First-principles data

[r2SCAN+rVV10] MoS3 [P21/m], (001) surface plane: surface energy σ = 0.19 J m⁻²
[r²SCAN] Al2WO6 [P-31m], (11-21) surface: surface energy σ = 1.66 J m⁻²
[r²SCAN] ReTc3O [P-3m1], (0001) surface: surface energy σ = 0.04 J m⁻²
[r²SCAN] TiAlPrBaO6 [P4mm], (101) surface plane: surface energy σ = 1.35 J m⁻²
[r²SCAN] Hg2Pd6Sb [Cmmm], (151) surface plane: surface energy σ = 1.07 J m⁻²
[r²SCAN] Al2Rh3Ta [P4/mmm], (110) surface plane: surface energy σ = 2.44 J m⁻²
[r2SCAN+rVV10] YPb6Te7 [R-3], (3-2-12) surface plane: surface energy σ = 0.33 J m⁻²
[r2SCAN+rVV10] CuAl3PN5 [C2221], (510) surface: surface energy σ = 2.71 J m⁻²
[r²SCAN] PtN2 [Pa-3], (201) surface (remark: perhaps lowered by a distortion): surface energy σ = 1.98 J m⁻²
[r²SCAN] Ni3Ga3Ge2 [R3m], (11-20) surface, no spin: surface energy σ = 1.18 J m⁻²
[r2SCAN+rVV10] YCsTe4 [I4/mcm], (001) surface plane (remark: may be polar): surface energy σ = 0.63 J m⁻²
[r²SCAN] FeMoGe [F-43m], (111) surface plane, no spin: surface energy σ = 2.52 J m⁻²
[r²SCAN] RuW3Hf2 [R-3m], (01-12) surface plane: surface energy σ = 3.09 J m⁻²
[r²SCAN] Nb4SrNa3O12 [Im-3], (310) surface plane: surface energy σ = 1.33 J m⁻²
[r²SCAN] Ta3C2 [P63mc], (10-11) surface plane: surface energy σ = 2.78 J m⁻²
[r²SCAN] ordered ScHf0.75Zr0.25Fe4 [R3m], (10-10) surface plane: surface energy σ = 2.36 J m⁻²